Simulation summary

compound  space group  case  theory  surface energy [J/m²]
MgCu2-type erbium dialuminide  -  (311) surface plane  r2SCAN  1.4
orthorhombic CsNd2CuSe4  Cmcm, orthorhombic  (131) surface plane  r2SCAN  0.5